Task: estimate the DFT-r2SCAN result for a (100) film of SrZn2As2 (about 8 Å thick (on the ordered crystal's own axes)).
Answer: ionisation energy 3.84 eV